Calculated properties

| Compound | Space group | Functional | Remark | Result |
|---|---|---|---|---|
| Zn2MnO3 | Cc, No. 9 | r2SCAN+U | - | elastic stiffness constant C11 201 GPa; elastic stiffness constant C12 118 GPa; elastic stiffness constant C13 100 GPa; elastic stiffness constant C22 201 GPa; elastic stiffness constant C23 101 GPa; elastic stiffness constant C33 209 GPa |
| YPt4Ga6 | P-6m2, No. 187 | DFT-r2SCAN | - | elastic stiffness constant C11 185 GPa; elastic stiffness constant C12 124 GPa; elastic stiffness constant C13 131 GPa; elastic stiffness constant C33 183 GPa; elastic stiffness constant C44 51.2 GPa |
| Mg2Ag4Au3 | C2/m | DFT-r2SCAN | - | elastic stiffness constant C44 56.4 GPa; elastic stiffness constant C55 31.0 GPa; elastic stiffness constant C66 46.5 GPa; elastic stiffness constant C15 10.3 GPa; elastic stiffness constant C25 3.0 GPa; elastic stiffness constant C35 -11.3 GPa |
| Sc3PtAu2In3 | P-62m, No. 189 | DFT-r2SCAN | - | elastic stiffness constant C11 187 GPa; elastic stiffness constant C12 84.5 GPa; elastic stiffness constant C13 90.8 GPa; elastic stiffness constant C33 108 GPa; elastic stiffness constant C44 66.1 GPa |
| SrLaSn | P63/mmc | DFT-r2SCAN | - | elastic stiffness constant C11 68.5 GPa; elastic stiffness constant C12 43.8 GPa; elastic stiffness constant C13 15.9 GPa; elastic stiffness constant C33 71.1 GPa; elastic stiffness constant C44 23.1 GPa |
| CuAlSeS | Cc | DFT-r2SCAN | - | elastic stiffness constant C46 0.3 GPa |
| Y4Al4O11 | Pm, No. 6 | DFT-r2SCAN | - | elastic stiffness constant C46 1.6 GPa |
| Cu2InS3 | Fdd2 | DFT-r2SCAN | - | elastic stiffness constant C11 121 GPa; elastic stiffness constant C12 45.6 GPa; elastic stiffness constant C13 68.7 GPa; elastic stiffness constant C22 118 GPa; elastic stiffness constant C23 69.0 GPa; elastic stiffness constant C33 97.5 GPa |
| Co3NiGa4 | P4/mmm, No. 123 | DFT-r2SCAN | - | elastic stiffness constant C11 249 GPa; elastic stiffness constant C12 149 GPa; elastic stiffness constant C13 146 GPa; elastic stiffness constant C33 239 GPa; elastic stiffness constant C44 114 GPa; elastic stiffness constant C66 114 GPa |
| Ba4N2F | R-3m, No. 166 | r2SCAN+rVV10 | - | elastic stiffness constant C11 64.3 GPa; elastic stiffness constant C12 23.4 GPa; elastic stiffness constant C13 14.3 GPa; elastic stiffness constant C33 46.1 GPa; elastic stiffness constant C44 0.7 GPa; elastic stiffness constant C14 0.2 GPa |
| MgRu2B2 | P4/mbm, No. 127 | DFT-r2SCAN | - | elastic stiffness constant C11 348 GPa; elastic stiffness constant C12 204 GPa; elastic stiffness constant C13 125 GPa; elastic stiffness constant C33 494 GPa; elastic stiffness constant C44 123 GPa; elastic stiffness constant C66 81.0 GPa |
| Y3Mn4Ge4 | Immm, No. 71 | DFT-r2SCAN | - | elastic stiffness constant C44 60.5 GPa; elastic stiffness constant C55 64.4 GPa; elastic stiffness constant C66 85.8 GPa |
| Cs2K2B10O17 | C2/c, No. 15 | DFT-r2SCAN | - | elastic stiffness constant C46 -7.2 GPa |
| BiAlS3 | Ama2, No. 40 | r2SCAN+rVV10 | elastically unstable | elastic stiffness constant C11 83.2 GPa; elastic stiffness constant C12 15.7 GPa; elastic stiffness constant C13 18.7 GPa; elastic stiffness constant C22 28.6 GPa; elastic stiffness constant C23 13.4 GPa; elastic stiffness constant C33 44.9 GPa |
| La2MgMoO6 | P2_1/c, No. 14 | r2SCAN+U | - | elastic stiffness constant C44 86.9 GPa; elastic stiffness constant C55 67.3 GPa; elastic stiffness constant C66 76.1 GPa; elastic stiffness constant C15 1.1 GPa; elastic stiffness constant C25 0.0 GPa; elastic stiffness constant C35 -6.7 GPa |
| C24H16HgMn2N4S6Sb2 | P-1 | r2SCAN+rVV10 | - | elastic stiffness constant C24 -1.5 GPa; elastic stiffness constant C25 -1.8 GPa; elastic stiffness constant C26 5.7 GPa; elastic stiffness constant C34 7.1 GPa; elastic stiffness constant C35 -0.5 GPa; elastic stiffness constant C36 2.7 GPa |
| K2Hf(PO4)2 | P-3 | DFT-r2SCAN | - | elastic stiffness constant C15 0.6 GPa |
| Sr5Ca3Si4 | Pm, No. 6 | DFT-r2SCAN | - | elastic stiffness constant C11 59.5 GPa; elastic stiffness constant C12 18.2 GPa; elastic stiffness constant C13 19.3 GPa; elastic stiffness constant C22 68.0 GPa; elastic stiffness constant C23 28.4 GPa; elastic stiffness constant C33 61.7 GPa |
| Mg4Pt2GaGe | P-6m2 | DFT-r2SCAN | - | elastic stiffness constant C11 212 GPa; elastic stiffness constant C12 103 GPa; elastic stiffness constant C13 31.9 GPa; elastic stiffness constant C33 163 GPa; elastic stiffness constant C44 54.0 GPa |
| Mn2SnS4 | Cmmm, No. 65 | DFT-r2SCAN | - | elastic stiffness constant C11 89.6 GPa; elastic stiffness constant C12 36.6 GPa; elastic stiffness constant C13 29.6 GPa; elastic stiffness constant C22 103 GPa; elastic stiffness constant C23 38.8 GPa; elastic stiffness constant C33 138 GPa |
| HgP2 | Pna2_1, No. 33 | DFT-r2SCAN | - | elastic stiffness constant C11 110 GPa; elastic stiffness constant C12 48.5 GPa; elastic stiffness constant C13 44.6 GPa; elastic stiffness constant C22 87.8 GPa; elastic stiffness constant C23 44.2 GPa; elastic stiffness constant C33 93.5 GPa |
| MgInSn4 | C2/m | DFT-r2SCAN | - | elastic stiffness constant C46 -10.6 GPa |
| AlRuIrO6 | P-31c, No. 163 | DFT-r2SCAN | - | elastic stiffness constant C11 446 GPa; elastic stiffness constant C12 189 GPa; elastic stiffness constant C13 187 GPa; elastic stiffness constant C33 298 GPa; elastic stiffness constant C44 183 GPa; elastic stiffness constant C15 1.3 GPa |
| Ti3Ta2C4 | C2/m | DFT-r2SCAN | - | elastic stiffness constant C46 5.3 GPa |
| Y2Co2SiC | Immm, No. 71 | DFT-r2SCAN | - | elastic stiffness constant C11 250 GPa; elastic stiffness constant C12 113 GPa; elastic stiffness constant C13 69.0 GPa; elastic stiffness constant C22 287 GPa; elastic stiffness constant C23 27.5 GPa; elastic stiffness constant C33 200 GPa |
| CaCuMnTe3 | P2_1/m, No. 11 | r2SCAN+rVV10 | - | elastic stiffness constant C11 44.7 GPa; elastic stiffness constant C12 37.0 GPa; elastic stiffness constant C13 31.4 GPa; elastic stiffness constant C22 82.9 GPa; elastic stiffness constant C23 31.0 GPa; elastic stiffness constant C33 47.9 GPa |
| Ni2Sb3Te | Pm, No. 6 | DFT-r2SCAN | - | elastic stiffness constant C11 133 GPa; elastic stiffness constant C12 78.7 GPa; elastic stiffness constant C13 60.5 GPa; elastic stiffness constant C22 142 GPa; elastic stiffness constant C23 43.3 GPa; elastic stiffness constant C33 186 GPa |
| C4H4ClCuN2S | P-1 | r2SCAN+rVV10 | - | elastic stiffness constant C11 19.4 GPa; elastic stiffness constant C12 15.4 GPa; elastic stiffness constant C13 14.7 GPa; elastic stiffness constant C22 38.5 GPa; elastic stiffness constant C23 22.8 GPa; elastic stiffness constant C33 45.1 GPa |
| ScCo4Pd | F-43m, No. 216 | DFT-r2SCAN | - | elastic stiffness constant C11 243 GPa; elastic stiffness constant C12 129 GPa; elastic stiffness constant C44 77.6 GPa |
| ZrTi3Si4 | Pm, No. 6 | DFT-r2SCAN | - | elastic stiffness constant C11 314 GPa; elastic stiffness constant C12 79.4 GPa; elastic stiffness constant C13 83.1 GPa; elastic stiffness constant C22 276 GPa; elastic stiffness constant C23 112 GPa; elastic stiffness constant C33 233 GPa |
| Co2Al | Cmcm, No. 63 | DFT-r2SCAN | - | elastic stiffness constant C11 233 GPa; elastic stiffness constant C12 134 GPa; elastic stiffness constant C13 138 GPa; elastic stiffness constant C22 340 GPa; elastic stiffness constant C23 37.6 GPa; elastic stiffness constant C33 351 GPa |
| Au8In3 | C2/m, No. 12 | DFT-r2SCAN | - | elastic stiffness constant C46 -1.6 GPa |